Calculated properties

DFT-HSE06 run on h-BN, oxygen–magnesium complex (O_N–Mg_B), at the measured lattice, charge +1, spin 1/2, about Cs symmetry, nucleus: B with 3 N at 1.42 to 1.45 Å, 1.42 Å from the atom with the most spin, mean of 2 alike (remark: in a test radical the isotropic part was over 25% off the all-electron value) finished: isotropic ¹¹B hyperfine coupling a = -11.3 MHz, axial ¹¹B hyperfine coupling b (A∥ = a + 2b) = 2.58 MHz